transition-state theory on ωB97M-V//r²SCAN+rVV10 predicts that the reaction O-[C3H9Si]* + Ru(EtCp)(NC4H4) → O-Ru(NC4H4)* + [C3H9Si]EtCp (Ru(EtCp)(NC4H4) = (ethylcyclopentadienyl)(pyrrolyl)ruthenium) at a full inhibitor layer of (dimethylamino)trimethylsilane (bound by SiMe3(NMe2) + H* → SiC3H9* + C2H7N; 2.8 per nm²), less one molecule per cell, on amorphous SiO$_{2}$ with 4.1 OH/nm² (cell footprint 1.45 nm², gas pressure set to 10 Pa) (remark: not checked against measurements; a higher saddle may lie on the way; from a constrained structure, not a true saddle; one patch of a glass that a learned potential made; the slab has a lower form; with estimated vibrations) has a common logarithm of the net per-site reaction rate in s⁻¹ at 150 °C, competition from other reactions ignored of -40.0, a common logarithm of the net per-site reaction rate in s⁻¹ at 250 °C, competition from other reactions ignored of -32.5 and a common logarithm of the net per-site reaction rate in s⁻¹ at 350 °C, competition from other reactions ignored of -27.6.

transition-state theory on r²SCAN+rVV10 predicts that the reaction [C8H17O3P]* + HfCl4 → Cl* + [C8H17O3P]HfCl3* at a full inhibitor layer of octylphosphonic acid (bound by OctPO3H2 + OH* → PC8H17O3* + H* + H2O; 5.0 per nm²) on amorphous HfO$_{2}$ with 6.7 OH/nm² (cell footprint 1.19 nm², gas pressure set to 10 Pa) (remark: not checked against measurements; one patch of a glass that a learned potential made; the product can fall back, so it assumes a further step that takes 1 s; the reference layer relaxed to a lower form; the top may be a constrained point on the way into the layer; with estimated vibrations) has a common logarithm of the net per-site reaction rate in s⁻¹ at 150 °C, competition from other reactions ignored of -20.3, a common logarithm of the net per-site reaction rate in s⁻¹ at 250 °C, competition from other reactions ignored of -19.1 and a common logarithm of the net per-site reaction rate in s⁻¹ at 350 °C, competition from other reactions ignored of -18.4.

transition-state theory on optB88-vdW//r²SCAN+rVV10 gives the reaction [C2H6N]* + Hf(MeCp)2Me2 → Me* + [C2H6N]Hf(MeCp)2Me (Hf(MeCp)2Me2 = dimethylbis(methylcyclopentadienyl)hafnium) at a full inhibitor layer of bis(dimethylamino)dimethylsilane (bound by SiMe2(NMe2)2 → SiC4H12N* + C2H6N*; 1.3 per nm²) on bare W(110) surface (cell footprint 1.48 nm², gas pressure set to 10 Pa) (remark: not checked against measurements; from a constrained structure, not a true saddle; the separated products may be too high; with estimated vibrations) a common logarithm of the net per-site reaction rate in s⁻¹ at 150 °C, competition from other reactions ignored of -27.3, a common logarithm of the net per-site reaction rate in s⁻¹ at 250 °C, competition from other reactions ignored of -22.7 and a common logarithm of the net per-site reaction rate in s⁻¹ at 350 °C, competition from other reactions ignored of -19.6.

transition-state theory on rev-vdW-DF2//r²SCAN+rVV10 gives the reaction Ru(tmm)(CO)3 → C7H5O3Ru* + H* (by C-H scission; Ru(tmm)(CO)3 = tricarbonyl(trimethylenemethane)ruthenium) at a full inhibitor layer of (dimethylamino)dimethyl(octyl)silane (bound by SiMe2(nOct)(NMe2) → SiC12H28N* + ½ H2; 1.9 per nm²), less one molecule per cell, on bare Ru(0001) surface (cell footprint 1.57 nm², gas pressure set to 10 Pa) (remark: not checked against measurements; assumes that the H is carried off; from a constrained structure, not a true saddle; the reference layer relaxed to a lower form; the top may be a constrained point on the way into the layer; with estimated vibrations) a common logarithm of the net per-site reaction rate in s⁻¹ at 150 °C, competition from other reactions ignored of 2.7, a common logarithm of the net per-site reaction rate in s⁻¹ at 250 °C, competition from other reactions ignored of 1.9 and a common logarithm of the net per-site reaction rate in s⁻¹ at 350 °C, competition from other reactions ignored of 1.4.

transition-state theory on optB88-vdW//r²SCAN+rVV10 predicts that the reaction Hf(MeCp)2Me2 → Hf(MeCp)2Me* + Me* (Hf(MeCp)2Me2 = dimethylbis(methylcyclopentadienyl)hafnium) at a full inhibitor layer of butanethiol (bound by BuSH → C4H9S* + ½ H2; 6.1 per nm²), less one molecule per cell, on bare Cu(111) (1.48 nm² cell, gas at 10 Pa) (remark: not checked against measurements; a higher saddle may lie on the way; a product has no bond to the surface, and might desorb; a surface atom is drawn up, over an unknown barrier; from a constrained structure, not a true saddle; its electronic state is in doubt; the inhibitors move aside, over an unknown barrier; the product can fall back, so it assumes a further step that takes 1 s; with estimated vibrations) has a common logarithm of the net per-site reaction rate in s⁻¹ at 150 °C, competition from other reactions ignored of -29.2, a common logarithm of the net per-site reaction rate in s⁻¹ at 250 °C, competition from other reactions ignored of -25.3 and a common logarithm of the net per-site reaction rate in s⁻¹ at 350 °C, competition from other reactions ignored of -23.5.